PBE0 gives the neutral V_Ca defect in CaMg4O5 [#166] (40 atoms per supercell) a calculated energy gap between occupied and unoccupied states of 0.000 eV, a total spin magnetic moment of the cell of 1.998 μ_B and a maximum local spin moment of 0.281 μ_B. PBEsol+D3 gives the Si_N defect (next to 3 Al and 1 In) in ordered In0.5Al0.5N [#156] (25% Si-doped, at a (0001) biaxial strain of +1.6% (ordered structure's axes)) a calculated energy gap between occupied and unoccupied states of 0.000 eV. LDA gives the neutral V_Sn defect in Sn3SSe5 [#157] (27 atoms per supercell) (remark: doubtful: the cell, or its vacuum, may be too small for this result) a calculated energy gap between occupied and unoccupied states of 0.103 eV. r2SCAN predicts that a sheet of GeYSbTe4 has a calculated energy gap between occupied and unoccupied states of 0.028 eV. HSE03 gives the neutral Se_Te defect in Sn3Se2Te [#71] (30 atoms per supercell) a calculated energy gap between occupied and unoccupied states of 0.130 eV. TPSS predicts that Mn substituting for Zn (site 3 of 3) in MgZn3O4 [P3m1] (1 in 12) has a calculated energy gap between occupied and unoccupied states of 0.000 eV. LDA gives a neutral Ge-on-C antisite (site 1 of 3) in Ge2Si7C3 [Cm] (36-atom cell) a calculated energy gap between occupied and unoccupied states of 0.047 eV. r2SCAN+D4 predicts that the In_Hg defect (next to 4 Te) in Cd3Hg2Se2Te3 [#8] (1/6 substitution) has a calculated energy gap between occupied and unoccupied states of 0.000 eV. LDA gives NaSrIn3P4 [P-43m] a calculated energy gap between occupied and unoccupied states of 0.108 eV. PBE predicts that the Mo_Re defect in Li2IrReO6 [#146] (1/4 substitution) has a calculated energy gap between occupied and unoccupied states of 0.000 eV. AM05 gives the S_As defect (3-fold site) in a sheet of As2Te3 (doped with 12.5% sulfur) a calculated energy gap between occupied and unoccupied states of 0.000 eV. HSE06@PBE gives the N_O defect (next to 3 Ga) in GaAlO3 [#8] (doped with 8.33% nitrogen) a calculated energy gap between occupied and unoccupied states of 2.862 eV, a total spin magnetic moment of the cell of 1 μ_B and a maximum local spin moment of 0.296 μ_B.